GGA-PBEsol predicts that Li6CSe [P-6m2, No. 187] (P = 12 GPa) has a cell length a of 3.789 angstrom, a density of 2.616 g/cm3, a mean nearest-neighbour distance of 2.052 angstrom, a minimum distance from Li to its nearest neighbors of 1.955 angstrom, a maximum first-shell Li–neighbour separation r_max of 2.396 angstrom and a ΔV/V_0 of -19.02 %. GGA-PBEsol gives TaNb3O8 [Cmmm, No. 65] (-1% (001) biaxial strain) (remark: doubtful) a total energy per atom referenced to zero strain of 2.712 meV/atom. GGA-PBEsol predicts that MnFeNi [Imm2, No. 44] (-1.2% (001) biaxial strain) (remark: doubtful: the average over energy may be far from the value at the Fermi level itself, and can even change the other way) has a DOS within ~0.2 eV of E_F of 1.457 states/eV per atom. PET-MAD-S 1.6 (machine-learned potential) gives SnCuPF [P4/mmm, No. 123] an average volume per atom of 17 Å3/atom.